First-principles data

Calculations on CaYZn (No. 107) with r²SCAN yield a number of electrons in occupied 4d states per Y atom of 2.5, an occupied Y 4d band center relative to the Fermi level of -1.22 eV, a number of electrons in occupied 3d states per Zn atom of 10 and an occupied Zn 3d band center relative to the Fermi level of -7.21 eV.

With r²SCAN, we obtain for Ba<sub>3</sub>SnGe<sub>2</sub>O<sub>8</sub> (No. 164) a number of electrons in occupied 4s states per Ge atom of 0.5, a VBM-referenced center of mass of the occupied Ge 4s partial DOS of -7.90 eV, a number of electrons in occupied 4p states per Ge atom of 1.0, a VBM-referenced center of mass of the occupied Ge 4p partial DOS of -4.87 eV, a number of electrons in occupied 2p states per O atom of 5.1 and a VBM-referenced center of mass of the occupied O 2p partial DOS of -3.34 eV.